Computed values

Nb2VSi2 (space group P4/mbm) / r²SCAN / magnetic moment 0.19 μB per atom
Pd25Ge9 (space group P-3) / r²SCAN / states at the Fermi level per eV per atom of its element (Pd 4d) 0.29 / states at the Fermi level per eV per atom of its element (Ge 4s) 0.071 / states at the Fermi level per eV per atom of its element (Ge 4p) 0.40
RhIr5Al6 (space group Cmmm) / r²SCAN / mean Bader basin volume (Rh) 19.8 Å³ / mean Bader basin volume (Ir) 23.1 Å³ / mean Bader basin volume (Al) 4.2 Å³
Y5CoRh4 (space group P4/mmm) / r²SCAN / formation energy -0.72 eV per atom